DFT results

crystal, symmetry, theory, remark, energy of formation [eV per atom]
CaYSe2, P63/mmc, AM05, -, -1.93
AlHf3N, Cmcm, LDA, doubtful: it includes the strain energy of another functional's geometry, -1.13